DFT results

[r2SCAN+rVV10] free-standing (111) slab of polar orthorhombic (Pca21) Hf0.5Zr0.5O2 with 5 cation layers, polar axis c, Hf and Zr in alternate planes, at +1.5% biaxial strain, with 1 × (OH⁻ added on the positive face and H⁺ added on the negative face) per 47 Å² cell (remark: not checked against measurements; sensitive to the arrangement of H): E_vac at the face with positive polarisation charge referenced to E_vac at the face with negative polarisation charge = 0.69 eV, ΔIP vs. bare film (bulk VBM reference, mean of both surfaces) = -0.64 eV